First-principles data

Q: What does r²SCAN+rVV10 give for lone lead atom on a free-standing one-layer 1T-ZrS2 membrane with two S vacancies, one in each face and as near each other as possible (at its landing site) (remark: the spin state depends on the k-mesh)?
A: The μ_Pb (Hirshfeld) is 0.01 μ_B and the total spin magnetic moment is 4 μ_B.

Task: estimate the r²SCAN+rVV10 result for one Pb atom on a free-standing pristine SnS2 monolayer with the octahedral 1T structure (at its landing site) (remark: the spin state depends on the k-mesh).
Answer: μ_Pb (Hirshfeld) 0.00 μ_B and total spin magnetic moment 0 μ_B

Q: What does r²SCAN+rVV10 give for single-atom Pb on a suspended graphene monolayer with a 21.8° misorientation tilt grain boundary built from pentagons and heptagons (at its landing site) (remark: the spin state depends on the k-mesh)?
A: The μ_Pb (Hirshfeld) is 1.03 μ_B and the total spin magnetic moment is 1.95 μ_B.

Q: What does r²SCAN+rVV10 give for one Pb atom on free-standing monolayer 1H-MoS2 with a 21.8° tilt boundary of pentagons and heptagons, with S-S bonds (where it lands) (remark: the spin state depends on the k-mesh)?
A: The μ_Pb (Hirshfeld) is 0.00 μ_B and the total spin magnetic moment is 2 μ_B.